- Co at the Σ9 (114)[1-10] symmetric tilt grain boundary in fcc Cu, one solute atom per 1.08 nm²: DFT (r2SCAN) (remark: not checked against measurements) FS segregation energy with the solute in its most stable site on either fracture surface, substitutional site in bulk Cu as zero (negative = bound) 0.05 eV